First-principles data

Task: estimate the HSE06+SOC result for holes in monoclinic KNa3O5W (C2/m) (remark: The holes are so heavy that they may hop rather than move in bands, which the calculation assumes).
Answer: maximum PF/τ at 300 K 9.6 ×10¹⁰ W/(m K² s), maximum PF/τ at 600 K 10 ×10¹⁰ W/(m K² s) and maximum PF/τ at 900 K 10 ×10¹⁰ W/(m K² s)

Task: estimate the r2SCAN+SOC result for holes in orthorhombic Li2O3Si (Cmc2_1).
Answer: maximum PF/τ at 300 K 16 ×10¹⁰ W/(m K² s), maximum PF/τ at 600 K 33 ×10¹⁰ W/(m K² s) and maximum PF/τ at 900 K 37 ×10¹⁰ W/(m K² s)

Task: estimate the HSE06+SOC result for mobile electrons in orthorhombic Ba3GeS5 (Pnma).
Answer: maximum PF/τ at 300 K 8.9 ×10¹⁰ W/(m K² s), maximum PF/τ at 600 K 20 ×10¹⁰ W/(m K² s) and maximum PF/τ at 900 K 28 ×10¹⁰ W/(m K² s)

Task: estimate the r2SCAN+SOC result for holes in trigonal BCaO5P (P3_121).
Answer: maximum PF/τ at 300 K 20 ×10¹⁰ W/(m K² s), maximum PF/τ at 600 K 32 ×10¹⁰ W/(m K² s) and maximum PF/τ at 900 K 37 ×10¹⁰ W/(m K² s)

Q: What does r2SCAN+SOC give for holes in monoclinic AgP3Se6 (C2) (remark: The undoped crystal's own electrons and holes change the coefficient by 10 μV/K or more up to 10¹⁸ per cm³ at 900 K, and the second set's often at heavier doping and lower temperature too. Those values hang on the gap, and on giving electrons and holes the same relaxation time. r2SCAN usually makes a gap too narrow. HSE06 gives these bands a gap of 1.38 eV)?
A: The peak τ-scaled power factor σS²/τ at 300 K under the constraint abs(S) ≥ 100 μV K⁻¹ is 4.4 ×10¹⁰ W/(m K² s).

Task: estimate the r2SCAN+SOC result for mobile electrons in tetragonal Cs3H5Pd (P4/mbm).
Answer: peak τ-scaled power factor σS²/τ at 300 K under the constraint abs(S) ≥ 100 μV K⁻¹ 9.4 ×10¹⁰ W/(m K² s)

Task: estimate the HSE06+SOC result for electrons in Sr3Nb2O8 (R-3m).
Answer: maximum PF/τ at 300 K 2.8 ×10¹⁰ W/(m K² s), maximum PF/τ at 600 K 8.0 ×10¹⁰ W/(m K² s) and maximum PF/τ at 900 K 15 ×10¹⁰ W/(m K² s)

Task: estimate the HSE06+SOC result for holes in orthorhombic BiInO3 (Pna2_1).
Answer: maximum PF/τ at 300 K 25 ×10¹⁰ W/(m K² s), maximum PF/τ at 600 K 32 ×10¹⁰ W/(m K² s) and maximum PF/τ at 900 K 31 ×10¹⁰ W/(m K² s)